When NaAlF₄ in Cmcm, #63 is calculated with HSEsol, the calculated lowest direct bandgap is 9.115 eV. We ran DFT-HSE06 on the (010) face of Ca₅S₄Se in C2/m, #12 (thickness t = 8.0 Å) and found that its calculated lowest direct bandgap is 3.210 eV. We ran DFT-r2SCAN on SrCaGe in P-62m, #189 (remark: doubtful: the gap is so narrow that the bands may be crossed or inverted) and found that its calculated lowest direct bandgap is 0.062 eV. When a free-standing 2D crystal of Ag₂TeI₆ in P-31m, #162 (2-layer slab) is calculated with rVV10, the calculated lowest direct bandgap is 1.068 eV. When HgPb₂Br₄ in C2/m, #12 is calculated with HSE12s, the calculated lowest direct bandgap is 1.980 eV. We ran HISS on the (010) surface of Pb4SnSe2Te3 in Imm2 (12.6 Å film) (remark: doubtful: the k-points may have missed a band edge, or a crossing of bands) and found that its calculated lowest direct bandgap is 1.512 eV. When NaO₄I in C2/c, #15 is calculated with DFT-r2SCAN (remark: doubtful), the calculated lowest direct bandgap is 2.672 eV. We ran EV93 on the (010) face of Ca₂AlGeAs in P2₁/m, #11 (thickness t = 8.5 Å) and found that its calculated lowest direct bandgap is 0.558 eV. When SnPt₂O₆ in C2/m, #12 is calculated with HISS+SOC, the calculated lowest direct bandgap is 4.540 eV and the hole effective mass (harmonic mean over directions) is 2.449 mₑ. When the (010) surface of Cs2NH5 in Cm (4.4 Å film) is calculated with sX-LDA, the calculated lowest direct bandgap is 3.020 eV. We ran GW (G₀W₀@r²SCAN) on a free-standing 2D crystal of CoAlCl₆ in C2, #5 (3-layer slab) and found that its calculated lowest direct bandgap is 4.258 eV. When the (11-20) surface of Li2TlAsI6 in R-3 (10.8 Å film) is calculated with DFT-HSE06, the calculated lowest direct bandgap is 2.603 eV. We ran DFT (LDA) on the (11-20) face of LiSbO₃ in R-3c, #167 (thickness t = 10.4 Å) and found that its calculated lowest direct bandgap is 1.265 eV. When the (110) surface of BeGeSb2 in I-42d (4.1 Å film) is calculated with DFT-HSE06, the calculated lowest direct bandgap is 1.396 eV. When the (010) surface of Pb4SnS4Se in Imm2 (5.9 Å film) is calculated with HISS+SOC, the calculated lowest direct bandgap is 1.827 eV. We ran DFT-HSE06 on a (11-20) slab of BeZnS₂ (~7 Å thick ({110} of the parent cubic lattice), outermost S replaced by O) and found that its calculated lowest direct bandgap is 3.841 eV. When the (010) face of InGa₄P₄As in Cm, #8 (thickness t = 3.9 Å) is calculated with HISS+SOC, the calculated lowest direct bandgap is 2.863 eV. When a (110) film of Ga2NP (about 9 Å thick (on the ordered crystal's own axes), with Sb for the outermost P) is calculated with DFT-HSE06, the calculated lowest direct bandgap is 2.266 eV. We ran HLE17 on the (001) face of PtS₂ in Fd-3m, #227 (thickness t = 10.0 Å) and found that its calculated lowest direct bandgap is 0.526 eV. We ran HISS on the (100) face of MgCd₂S₂Se in Imm2, #44 (thickness t = 8.3 Å) and found that its calculated lowest direct bandgap is 3.401 eV. When the (100) face of Be₂HgZn₃S₆ in C2, #5 (thickness t = 16.7 Å) is calculated with sX-LDA, the calculated lowest direct bandgap is 2.879 eV. We ran DFT-r2SCAN on the (001) face of K₂TlVSe₄ in I-42m, #121 (thickness t = 7.6 Å) and found that its calculated lowest direct bandgap is 1.689 eV. We ran HISS+SOC on the (110) surface of In3P2Sb in Cmc21 (8.4 Å film) and found that its calculated lowest direct bandgap is 2.073 eV. When the (010) face of BiAlTe₃ in P2₁/m, #11 (thickness t = 8.3 Å) is calculated with DFT-HSE06, the calculated lowest direct bandgap is 1.542 eV.